formula & space group & case & functional & remark & result \\
\hline
underdense amorphous InGaZnO$_4$ of density 5.53 g/cm³ & - & O atom (bonded to 1 In and 3 Zn at 1.93 to 2.10 Å), defect-free, quenched sample 3 & HSE06 on r²SCAN geometries & such values missed their lab check; a learned potential made the glass & ¹⁷O quadrupole coupling C_Q (eQV_zz/h) 2.00 MHz \\
amorphous Ga-Zn oxide (Ga:Zn = 5:1) & - & Zn atom (neighbours O at 1.90, 1.90 and 2.11 Å; nearest metal Ga at 2.89 Å; 2.04 Å from the defect) at an O vacancy (charge +1; the missing O was bonded to 2 Ga and 1 Zn; nearest metals Ga at 1.8 Å, Zn at 2.0 Å, Ga at 2.7 Å, Ga at 3.2 Å and Ga at 3.7 Å) & r²SCAN & a learned potential made the glass; this form is never the stable one in HSE06 & s-orbital spin population in the atom's PAW sphere 0.023 electrons; p-orbital spin population in the atom's PAW sphere 0.028 electrons; on-site d spin population (PAW sphere) 0.007 electrons \\
O vacancy in amorphous In–Ga–Zn–O with a cation ratio In:Ga:Zn of 3:1:1 & - & mean over sites & HSE06 (relaxed in HSE06) & a learned potential made the glass; not checked against measurements & lowest single-step vacancy migration energy, charge state +2 0.57 eV \\
ZrO$_2$:Mg (Pca2₁, 3.12% cation-site substitution, 1.56% of O sites vacant for charge balance) & - & (111) film at 0% biaxial strain, one quasi-random Zr31MgO63 cell, uniform polarization reversal through the tetragonal structure & r²SCAN+rVV10 & not checked against measurements & polarization switching barrier 31.2 meV per formula unit; total energy change on polarization reversal with the dopant configuration frozen 8.1 meV per formula unit; spontaneous polarisation along c, taken as half the switched charge 49.1 μC/cm²; out-of-plane spontaneous polarisation 28.6 μC/cm² \\
amorphous SiO$_2$ with 4.1 OH/nm² & - & reaction O-H* + Ru(PhEt)(Et-chd) → O-Ru(Et-chd)(PhEt·H)* (Ru(PhEt)(Et-chd) = (1-ethyl-1,4-cyclohexadiene)(ethylbenzene)ruthenium), 1.45 nm² cell & rev-vdW-DF2//r²SCAN+rVV10 & r2SCAN+rVV10 missed its lab check on barriers; a lower path may exist; an approximate top, which may be no true saddle; one patch of a glass that a learned potential made; the slab has a lower form & transition-state energy referenced to the reactants at infinite separation 0.03 eV \\
NH$_2$/NH-terminated amorphous Si$_3$N$_4$ (4.3 NH$_2$/nm², 4.3 NH/nm²) & - & reaction [C5H7O2]* + RuCp2 → C5H5* + [C5H7O2]Ru(C5H5) (RuCp2 = bis(cyclopentadienyl)ruthenium) at a full inhibitor layer of acetylacetone (enol) (bound by Hacac + NH2* → C5H7O2* + NH3; 3.4 per nm²), less one molecule per cell,, 1.16 nm² cell, gas at 10 Pa & transition-state theory on rev-vdW-DF2//r²SCAN+rVV10 & not checked against measurements; from a constrained structure, not a true saddle; its edge-sharing tetrahedra may be unusually reactive; one patch of a glass that a learned potential made; the final products' energy is unknown; the slab has a lower form; with estimated vibrations & log10 of the site-normalized net reaction rate in s⁻¹ at 150 °C, with competing channels neglected -59.8; log10 of the site-normalized net reaction rate in s⁻¹ at 250 °C, with competing channels neglected -48.5; log10 of the site-normalized net reaction rate in s⁻¹ at 350 °C, with competing channels neglected -40.8 \\
bare TiN(100) surface & - & reaction Hf(OiPr)4 → Hf(OiPr)3* + OiPr* (Hf(OiPr)4 = tetraisopropoxohafnium), 1.78 nm² cell, gas at 10 Pa & transition-state theory on rev-vdW-DF2//r²SCAN+rVV10 & this method missed its lab check on sticking probabilities; the product can fall back, so it assumes a further step that takes 1 s; with estimated vibrations & log10 of the site-normalized net reaction rate in s⁻¹ at 150 °C, with competing channels neglected -14.5; log10 of the site-normalized net reaction rate in s⁻¹ at 250 °C, with competing channels neglected -11.8; log10 of the site-normalized net reaction rate in s⁻¹ at 350 °C, with competing channels neglected -10.0; log10 of the site-normalized net reaction rate in s⁻¹ at 450 °C, with competing channels neglected -8.7 \\
dissociation of adsorbed SiHI$_2$ into adsorbed SiHI and I on Mo(321) & - & - & harmonic transition-state theory on r²SCAN+rVV10//rev-vdW-DF2 & the same calculation in rev-vdW-DF2 missed its lab check on barriers; no saddle, as the path falls straight to the products; a reactant or product has no intact minimum; further bonds break past the saddle & log₁₀(k_−1/s⁻¹), reverse step, per site with θ = 1 for each reacting adsorbate, T = 300 °C 12.5 \\
clean Ru(0001) vs. amorphous SiO$_2$ with 4.1 OH/nm² & - & initial uptake of MoOF4 with no inhibitor, precursor at 10 Pa & transition-state theory on r²SCAN+rVV10 (no better than guessing on published processes) & this method missed its lab check on sticking probabilities; first steps on ideal surfaces, not a film's selectivity; one patch of a glass that a learned potential made; the limits are for a further step that takes 1 s or no time; the slab has a lower form; this approach missed its lab check on selectivity; uptake on Ru(0001) may be too high & lower bound on log10(r$_{uptake}$ on Ru(0001) / r$_{uptake}$ on SiO$_2$) at 550 °C -0.1; upper limit of log10 of the uptake rate on Ru(0001) over that on SiO$_2$ at 550 °C 1.1 \\
bare Cu(111) & - & ordered monolayer of the thiol C11H24OS (R-SH → RS* + ½ H2, R = 11-hydroxyundecyl), 5.21 molecules per nm², 2 per cell & BEEF-vdW on rev-vdW-DF2 geometries & not checked against measurements & work function of the bare surface 4.99 eV \\
the gas-phase ion-pair formation e⁻ + HMe-amd → CH3NHC(CH3)NCH2⁺ + H⁻ + e⁻ & - & parent molecule: N,N'-dimethylacetamidine & PBE0-D3(BJ)//ωB97X-D3(BJ) & not checked against measurements & thermodynamic threshold (T = 0 K) 8.64 eV \\
free pair of neutral molybdenum and gold atoms & - & lowest electronic state found, classical scattering by the repulsive part of the potential, by centre-of-mass energy & scalar-relativistic r²SCAN & not checked against measurements & cross section for momentum transfer at an energy of 100 eV 5.21 Å²; cross section for momentum transfer at an energy of 300 eV 3.43 Å²; cross section for momentum transfer at an energy of 1000 eV 2.02 Å²; cross section for momentum transfer at an energy of 3000 eV 1.13 Å² \\
NiAl & Pm$\bar{3}$m & nickel interstitial (Ni$_{\mathrm{i}}$) & PBEsol + defect scattering theory & not checked against measurements; a host atom left its site as it relaxed & dilute-limit defect resistivity per at.% 9.63 μΩ cm per at.% \\
bare (0001)-oriented ruthenium surface & - & surface Ru atom (bonded to 9 Ru, and to O of the adsorbate; level with the adsorbate-free surface's top heavy atom) beside intact adsorbed MeOH, coverage 0.99 per nm² & RPBE ΔSCF on r²SCAN+rVV10 geometries & - & Ru 3d5/2 core-level binding energy (CLBE, Fermi-level reference, aligned to one measured peak) 279.83 eV; ruthenium 3d5/2 core-electron binding energy shift (ΔCEBE) from the same level in the substrate -0.17 eV \\
gas-phase dissociative electron attachment e⁻ + Se(tBu)Cl → Se(tBu)⁻ + Cl & - & - & r²SCAN-D4//ωB97X-D3(BJ) & not checked against measurements & thermodynamic threshold (T = 0 K) 0.91 eV \\
w-AlN & - & substitutional indium impurity at the aluminum site (In$_{\mathrm{Al}}$), neutral, 1e20 defects/cm³ & PBEsol (partly with r²SCAN force constants) + T-matrix and Boltzmann transport & the same calculation in r2SCAN missed its lab check & lattice thermal conductivity perpendicular to the c axis at 300 K 127 W m⁻¹ K⁻¹; phonon thermal conductivity parallel to the c-axis at T = 300 K 129 W m⁻¹ K⁻¹ \\